First-principles data

the aqueous conversion of [Hg(C3H2O4)(OH)(H2O)]⁻ (T-shaped, singlet, ligand bound by 1 carboxyl O) to [Hg(C3H2O4)(OH)]⁻ (T-shaped, singlet, ligand bound by 2 carboxyl O) (balanced by liquid water; ligand, in any protonation state: malonate) was studied in LC-ωPBE-D3(BJ)/SMD//B3LYP-D4 with no outer waters (remark: not checked against measurements), where its standard free energy change ΔG° at 25 °C equals -1.1 kJ/mol.
Within PBE0-D3(BJ)/SMD//B3LYP-D4 with no outer waters, the aqueous conversion of [Co(NO3)(OH)(H2O)4]⁺ (octahedral, singlet, ligand bound by 1 O) to [Co(NO3)(OH)(H2O)4]⁺ (octahedral, quintet, ligand bound by 1 O) (ligand, in any protonation state: nitrate) (remark: not checked against measurements; a closed shell was kept, though an open one is lower) is found to have a standard free energy change ΔG° at 25 °C of -28.9 kJ/mol.
the aqueous conversion of [Sn(C2H7O7P2)(H2O)4]⁺ (roughly square pyramidal, singlet, ligand bound by 1 phosphoryl O, protonated at alcohol O and phosphoryl O ×3) to [Sn(C2H7O7P2)(H2O)3]⁺ (seesaw, singlet, ligand bound by 1 phosphoryl O, protonated at alcohol O and phosphoryl O ×3) (balanced by liquid water; ligand, in any protonation state: 1-hydroxyethane-1,1-diphosphonate) was studied in ωB97M-V/SMD//B3LYP-D4 with no outer waters (remark: not checked against measurements), where its standard free energy change ΔG° at 25 °C equals -4.6 kJ/mol.
the aqueous conversion of [NbO(C2H3O2)(C2H4O2)(OH)2(H2O)] (distorted octahedral, singlet, ligand bound by 2 carboxyl O, protonated at carboxyl O) to [NbO(C2H3O2)(C2H4O2)(OH)2] (octahedral, singlet, ligand bound by 3 carboxyl O, protonated at carboxyl O) (balanced by liquid water; ligand, in any protonation state: acetate) was studied in r2SCAN-D4/SMD//B3LYP-D4 with no outer waters (remark: not checked against measurements), where its standard free energy change ΔG° at 25 °C equals 8.8 kJ/mol.
Within r2SCAN-D4/SMD//B3LYP-D4 with no outer waters, the aqueous conversion of [RuO2(C6H6O7)(H2O)] (trigonal bipyramidal, triplet, ligand bound by 1 alcohol O and 1 carboxyl O, protonated at carboxyl O ×2) to [RuO2(C6H6O7)(H2O)2] (octahedral, triplet, ligand bound by 1 alcohol O and 1 carboxyl O, protonated at carboxyl O ×2) (balanced by liquid water; ligand, in any protonation state: citrate) (remark: not checked against measurements) is found to have a standard free energy change ΔG° at 25 °C of 14.2 kJ/mol.
Within ωB97M-V/SMD//B3LYP-D4 with no outer waters, the aqueous conversion of [Ta(C6H4O2)2(OH)2]⁻ (distorted octahedral, singlet, ligand bound by 4 phenolic O) to [Ta(C6H4O2)2(OH)2(H2O)]⁻ (pentagonal bipyramidal, singlet, ligand bound by 4 phenolic O) (balanced by liquid water; ligand, in any protonation state: catecholate) (remark: not checked against measurements) is found to have a standard free energy change ΔG° at 25 °C of 26.5 kJ/mol.
the aqueous conversion of [Bi(C4H5O6)(H2O)7]²⁺ (square antiprismatic, singlet, ligand bound by 1 carboxyl O, protonated at alcohol O ×2 and carboxyl O) to [Bi(C4H5O6)(H2O)6]²⁺ (pentagonal bipyramidal, singlet, ligand bound by 1 carboxyl O, protonated at alcohol O ×2 and carboxyl O) (balanced by liquid water; ligand, in any protonation state: L-tartrate) was studied in ωB97M-V/SMD//B3LYP-D4 with no outer waters (remark: not checked against measurements), where its standard free energy change ΔG° at 25 °C equals 18.8 kJ/mol.
Within PBE0-D3(BJ)/SMD//B3LYP-D4 with no outer waters, the aqueous conversion of [La(SO4)2(H2O)7]⁻ (capped square antiprismatic, singlet, ligand bound by 2 sulfuryl O) to [La(SO4)2(H2O)6]⁻ (capped square antiprismatic, singlet, ligand bound by 3 sulfuryl O) (balanced by liquid water; ligand, in any protonation state: sulfate) (remark: not checked against measurements) is found to have a standard free energy change ΔG° at 25 °C of -4.8 kJ/mol.